DFT results

formula	space group	case	theory	remark	transition level above valence band (+2/+1) [eV]	transition level below conduction band (+2/+1) [eV]	transition level below conduction band (+1/0) [eV]
3C-SiC	F-43m	interstitial Mg	HSE06	further charges may be stable	2.06	0.17	0.04